Compound, Case, Functional, Remark, Result
GaAs, "hydrogen at an interstitial site, charge +1, atom: As with 1 H at 1.53 Å and 3 Ga at 2.47 Å, 1.5 Å from the defect", PBEsol ΔSCF on r2SCAN geometries, such values missed their lab check; one k-point can split like atoms by about 0.3 eV, core-level As 3d binding-energy shift (relative to the perfect crystal) 0.78 eV
Al2O3 on In0.5Ga0.5As(001) (As-term.), "As atom (bonded to 1 As at 2.55 Å, 1 Ga at 2.59 Å and 1 In at 2.76 Å; 0.0 Å from the defect's centre; 0.9 Å into the In0.5Ga0.5As from the interface) at an As dangling bond (backed by one Al, one Ga and one In) (charge +1; 0.9 Å into the In0.5Ga0.5As from the interface) in a stack", HSE06 ΔSCF, atoms' shifts narrowly missed their lab check; one small model of the interface; the alloy is an ordered stand-in; atoms move off their sites; the defect has rebonded away from its first site, core-level As 3d binding-energy shift (relative to the mean line inside the In0.5Ga0.5As without the defect) 0.88 eV
CuAu-I ordered InGaAs2, "hydrogen at an interstitial site neighboring an indium vacancy, In and Ga in alternate (001) planes (the real alloy is mostly random), charge -2, atom: As with 2 Ga at 2.44 to 2.45 Å and 1 In at 2.61 Å, 2.3 Å from the defect", PBEsol ΔSCF on r2SCAN geometries, such values missed their lab check; one k-point can split like atoms by about 0.3 eV, core-level As 3d binding-energy shift (relative to the perfect crystal) -0.84 eV